Calculated properties

Q: What does RPBE give for Cl substituting for Si at the coincidence interface of C54 TiSi2(001) with Ru(0001) (one solute atom per 0.79 nm², matched at 1:3 surface cells, rotated by 29.9°, Ru strained by 2% and 1.4%, with a the shortest axis and c the longest) (remark: not checked against measurements; an idealized interface, with no sites tried inside the Ru)?
A: The segregation energy from a substitutional site in bulk TiSi2 (negative if bound) (most stable site) is -0.28 eV.

Task: estimate the r²SCAN result for Al substituting for Ti at the (131) twin boundary in C54 TiSi2 (substituting on the most compressed Ti site, one solute atom per 0.73 nm², with a the shortest axis and c the longest) (remark: not checked against measurements).
Answer: segregation energy from a substitutional site in bulk TiSi2 (negative if bound) 0.22 eV

Q: What does r²SCAN give for Si substituting for Ti at the coincidence interface of C54 TiSi2(001) with bcc Ta(110) (one antisite atom per 1.18 nm², matched at 6:15 surface cells, rotated by 10.7°, Ta strained by 1.6% and 0.2%, with a the shortest axis and c the longest) (remark: not checked against measurements; an idealized interface, with no sites tried inside the Ta)?
A: The segregation energy from a substitutional site in bulk TiSi2 (negative if bound) (most stable site) is -3.24 eV.

Q: What does r²SCAN give for P_Si at the coherent C54-TiSi2(001)/O-terminated SiO2(0001) (α-quartz) interface (substituting on the most compressed Si site, one solute atom per 0.59 nm², matched at 1:1 surface cells, rotated by 0.1°, SiO2 strained by -2.9% and -3.4%, with a the shortest axis and c the longest) (remark: not checked against measurements; an idealized interface, with no sites tried inside the SiO2; the solute relaxes over 1 Å off that site)?
A: The segregation energy from a substitutional site in bulk TiSi2 (negative if bound) is 0.85 eV.

Q: What does r²SCAN give for S substituting for Si at the metastable form of the coincidence interface of C54 TiSi2(001) with N-terminated wurtzite AlN(000-1) (substituting on the most compressed Si site, one solute atom per 0.79 nm², matched at 4:9 surface cells, rotated by 0.1°, AlN strained by 2.5% and 1.9%, with a the shortest axis and c the longest) (remark: not checked against measurements; an idealized interface, with no sites tried inside the AlN; the clean interface may be only metastable)?
A: The segregation energy from a substitutional site in bulk TiSi2 (negative if bound) is -0.31 eV.

Q: What does r²SCAN give for Al substituting for Ti at the coincidence interface of C54 TiSi2(001) with Si-terminated 3C-SiC(111) (1 solute per 0.59 nm², 3:7 surface-cell coincidence, twist 10.7°, SiC strain 1.6% and 1%, axes set so that a < b < c) (remark: not checked against measurements; an idealized interface, with no sites tried inside the SiC)?
A: The segregation energy from a substitutional site in bulk TiSi2 (negative if bound) (most stable site) is -1.27 eV.

Q: What does GGA-PBEsol give for As substituting for Si at the coincidence interface of C54 TiSi2(001) with Ta-terminated WC-type TaN(0001) (1 solute per 1.38 nm², 7:19 surface-cell coincidence, twist 4.2°, TaN strain -1.2% and -1.8%, axes set so that a < b < c) (remark: not checked against measurements; an idealized interface, with no sites tried inside the TaN)?
A: The segregation energy from a substitutional site in bulk TiSi2 (negative if bound) (most stable site) is -0.35 eV.

Task: estimate the RPBE result for Ti substituting for Si at the coincidence interface of C54 TiSi2(001) with Ti-terminated TiN(111) (one antisite defect in every 1.38 nm², 7:19 surface cells coincident, 4.2° twist, TiN lattice strained by -3.1% and -3.6%, axes ordered from a (shortest) to c (longest)) (remark: not checked against measurements; an idealized interface, with no sites tried inside the TiN; a lower, rearranged form isn't counted; the host has moments that may be an artifact; the interface was relaxed in a higher electronic state).
Answer: segregation energy from a substitutional site in bulk TiSi2 (negative if bound) (most stable site) -0.74 eV

Q: What does RPBE+D4 give for B substituting for Si at the coincidence interface of C54 TiSi2(001) with two sheets of graphene (one solute atom per 0.59 nm², matched at 1:4 surface cells, rotated by 0.1°, graphene strained by -2.8% and -3.4%, with a the shortest axis and c the longest) (remark: not checked against measurements; an idealized interface, with no sites tried inside the graphene)?
A: The segregation energy from a substitutional site in bulk TiSi2 (negative if bound) (most stable site) is -1.45 eV.